Simulation summary

Formula  Symmetry  System  Method  Remark  Result
(110)-oriented intermetallic Mg₃Ir₂Ag surface  P4/mmm  6.7 Å thick  PBEsol  -  DOS near E_F (about ±0.2 eV) 0.800 states/eV per atom
intermetallic LaPdCuSn₂  P4/nmm  -  BLYP  -  DOS near E_F (about ±0.2 eV) 0.465 states/eV per atom
titanium niobium germanide Ti₂NbGe₂  P4/mbm  (100) surface, 10.2 Å thick  HSE06  -  DOS near E_F (about ±0.2 eV) 0.559 states/eV per atom
intermetallic IrCo₂Ni  -  thin (11-20)-oriented layer, t ≈ 8 Å, outermost Co atoms replaced with Ru  r²SCAN  doubtful: this method may have relaxed the cell to another structure than the given one  DOS near E_F (about ±0.2 eV) 0.811 states/eV per atom; spin polarization near the Fermi level -32.93 %; largest single-site spin moment (m_max) 2.053 μ_B
intermetallic MgZr₂Au₃  -  thin (101)-oriented layer, film thickness ca. 12 Å, Miller indices {301} in the underlying tetragonal lattice, Ag substitution at the outermost Au positions  HISS  -  DOS near E_F (about ±0.2 eV) 0.581 states/eV per atom
hafnium zinc indium carbide Hf₄ZnInC₂  P-6m2  (11-20) surface, 6.5 Å thick  r²SCAN  -  DOS near E_F (about ±0.2 eV) 0.615 states/eV per atom
TaMnCo2  Fm-3m  -  vdW-DF-C09  -  DOS near E_F (about ±0.2 eV) 0.709 states/eV per atom; Fermi velocity averaged over the Fermi surface 2.997 10⁵ m/s; spin polarization near the Fermi level 41.29 %; largest single-site spin moment (m_max) 3.248 μ_B
(110)-oriented inverse Heusler Mn₂CoSb surface  -  6.3 Å thick  HSE06  -  DOS near E_F (about ±0.2 eV) 0.172 states/eV per atom; spin polarization near the Fermi level 25.34 %; largest single-site spin moment (m_max) 4.239 μ_B
magnesium copper phosphide MgCu₄P₂  P4₂/mnm  (001) surface, 5.6 Å thick  HSE06  -  DOS near E_F (about ±0.2 eV) 0.189 states/eV per atom
BaSr  I41/amd  (110) surface, 10.1 Å film  r²SCAN  -  DOS near E_F (about ±0.2 eV) 1.291 states/eV per atom
Ir4Al  -  (100) film, about 9 Å thick ({310} on the underlying cubic axes), with Pt for the outermost Ir  vdW-DF  -  DOS near E_F (about ±0.2 eV) 0.831 states/eV per atom
(101)-oriented intermetallic Co₄PdAl₅ surface  P4/mmm  11.0 Å thick  r²SCAN  -  DOS near E_F (about ±0.2 eV) 0.336 states/eV per atom; largest single-site spin moment (m_max) 1.768 μ_B